r2SCAN+rVV10 gives FrCuCm2S4 (#63) a formation energy relative to the convex hull of 0.0 meV/atom, a mass density of 7.44 g cm⁻³, a M_tot of 0.00 μB per formula unit and a formation energy with SOC of -1.783 eV atom⁻¹.
r²SCAN gives Sc2MgCo2 (#83) a D(EF) of 0.37 per eV per atom.
r2SCAN+rVV10 gives C16H32N2O9 (#5) a C 2p orbital occupancy per atom of 2.7, a C 2p-band center vs. VBM (occupied states) of -5.34 eV, a H 1s orbital occupancy per atom of 0.6, a H 1s-band center vs. VBM (occupied states) of -5.67 eV, an O 2p orbital occupancy per atom of 4.8 and an O 2p-band center vs. VBM (occupied states) of -4.13 eV.
r2SCAN shifted to the HSE06 gap gives LaPdF6 (#2) a real part of the refractive index at 589 nm with the electric field 22° off the a axis of 1.70, an index of refraction at 589 nm along a principal axis tilted 37° from b of 1.75 and an index of refraction at 589 nm along a principal axis tilted 55° from b of 1.87.